DFT results

| Formula | Case | Theory | Remark | Result |
|---|---|---|---|---|
| the reaction Cu(acac)2* → Cu(acac)* + acac* on Al/Cu-terminated η2-CuAl(001) (axes b < c < a) | acac: acetylacetonate | RPBE//rev-vdW-DF2 | this method puts whole depositions too far uphill | reaction energy relative to isolated adsorbed species, without coadsorbate interactions -0.93 eV |
| adsorbate-free Cu(111) | surface Cu atom (bonded to 9 Cu, and to Cl and Al of the adsorbate; 0.1 Å above the adsorbate-free surface's top heavy atom) beside the adsorbed product of the step AlCl3 → AlCl2* + Cl*, adsorbate coverage of 1.14 per nm² | r2SCAN ΔSCF on r2SCAN+rVV10 geometries | its lab check passed, but had no case like this; the product may have lower forms | EB(Cu 2p3/2) (EF = 0, calibrated to one experimental line) 932.54 eV; copper 2p3/2 core-electron binding energy shift (ΔCEBE) from the same level in the substrate -0.27 eV; Cu 2p3/2 CLS in the initial-state approximation, relative to the substrate peak -0.36 eV; Cu 2p3/2 XPS shift due to final-state effects, measured from the substrate's own peak 0.09 eV |